Calculated properties

Calculations on monoclinic Pt₂Fe₂V(100) surface [C2/m] (8.9 Å thick layer) with SevenNet-l3i5 (machine-learned potential) yield a surface energy per unit area of 2.0 J m-2.
Calculations on the (100) surface of Y3GeC [Cmcm] (7.4 Å film) with r²SCAN+SOC (remark: doubtful: the cells may differ in a second way, such as a distortion that only some of them made, so their differences needn't come from the stated change) yield a surface energy per unit area of 1.2 J m-2.
Calculations on tetragonal RhWTi₂(110) surface [P4/mmm] (4.4 Å thick layer) with LDA (remark: doubtful: it includes the strain energy of another functional's geometry) yield a surface energy per unit area of 2.8 J m-2.
Calculations on tetragonal CuBaSi(100) surface [P4/nmm] (4.2 Å thick layer) with HSE06 (remark: doubtful: it includes the strain energy of another functional's geometry) yield a surface energy per unit area of 0.7 J m-2.
Calculations on rhombohedral AlCu₆(112̄0) surface [R3̄m] (5.2 Å thick layer) with r2SCAN yield a surface energy per unit area of 1.6 J m-2.
With HISS, we obtain for monoclinic NbTlOF₄(100) surface [C2] (4.6 Å thick layer) (remark: doubtful: it includes the strain energy of another functional's geometry) a surface energy per unit area of 0.1 J m-2.
With PBEsol, we obtain for hexagonal Ti₄C₂GeSn(112̄0) surface [P6̄m2] (6.2 Å thick layer) a surface energy per unit area of 2.5 J m-2.
With EAM (force field), we obtain for rhombohedral CuAg₃(112̄0) surface [R3̄m] (5.6 Å thick layer) a surface energy per unit area of 1.0 J m-2.
With PBEsol, we obtain for tetragonal FeBaP(100) surface [P4/nmm] (11.4 Å thick layer) a surface energy per unit area of 1.1 J m-2.
With PET-OMAD-S (machine-learned potential), we obtain for the (11-20) surface of Mg2InN [P63/mmc] (6.4 Å film) (remark: doubtful: the cells may differ in a second way, such as a distortion that only some of them made, so their differences needn't come from the stated change) a surface energy per unit area of 1.2 J m-2.
With PBEsol+SOC, we obtain for the (11-20) surface of UCu2As2 [P-3m1] (6.0 Å film) a surface energy per unit area of 1.2 J m-2.
Calculations on the (11-20) surface of HfAgZn [P-6m2] (6.8 Å film) with HSE06 (remark: doubtful: it includes the strain energy of another functional's geometry) yield a surface energy per unit area of 1.6 J m-2.
Calculations on the (001) surface of HfGe [Fm-3m] (5.4 Å film) with optB88-vdW yield a surface energy per unit area of 1.2 J m-2.
Calculations on monoclinic Ga₂InP₃(100) surface [C2/m] (17.9 Å thick layer) with HSE06 yield a surface energy per unit area of 0.8 J m-2.
Calculations on hexagonal AlNb₄C₂As(112̄0) surface [P6̄m2] (4.8 Å thick layer) with AM05 (remark: doubtful: it includes the strain energy of another functional's geometry) yield a surface energy per unit area of 2.6 J m-2.
With r2SCAN, we obtain for the (100) surface of BaAu3Si [I4mm] (4.7 Å film) a surface energy per unit area of 0.7 J m-2.
Calculations on tetragonal Sn₂Ca₄N(001) surface [I4₁/amd] (7.2 Å thick layer) with r2SCAN yield a surface energy per unit area of 0.6 J m-2.
With PBEsol, we obtain for the (10-10) surface of Sc2ZrAl6 [P6/mmm] (13.3 Å film) a surface energy per unit area of 1.4 J m-2.
Calculations on orthorhombic Ge₅Si₃C₂(100) surface [Imm2] (7.2 Å thick layer) with r2SCAN yield a surface energy per unit area of 1.1 J m-2.
Calculations on NaCl-type thorium mononitride(001) surface (7.7 Å thick layer) with HISS (remark: doubtful: it includes the strain energy of another functional's geometry) yield a surface energy per unit area of 1.3 J m-2.
Calculations on the (100) surface of TaPd3 [Pmmn] (6.8 Å film) with EAM (force field) yield a surface energy per unit area of 1.4 J m-2.
With r2SCAN, we obtain for a (010) slab of monoclinic yttrium monocarbide (YC) [C2/m] (8.7 Å thick layer) a surface energy per unit area of 1.5 J m-2.
Calculations on orthorhombic NiScMg(001) surface [Cmcm] (9.4 Å thick layer) with PBEsol yield a surface energy per unit area of 1.4 J m-2.
With PBEsol, we obtain for the (110) surface of IrAsTe [P21/c] (13.1 Å film) a surface energy per unit area of 1.6 J m-2.